DFT results

* La₅Rh₂Ga [I4/mcm, no. 140]: DFT-r2SCAN Drude plasma energy ħΩ_p 2.36 eV, Fermi velocity vF (rms) 2.53 ×10⁵ m/s, product of resistivity and mean free path 24.9 ×10⁻¹⁶ Ω m², lowest Drude plasma frequency 2.11 eV, maximum Drude plasma frequency 2.48 eV, figure of merit ρλ along the optimal transport axis 23.1 ×10⁻¹⁶ Ω m²
* La3RuIn [P21/m]: DFT-r2SCAN formation energy from the elements -0.45 eV per atom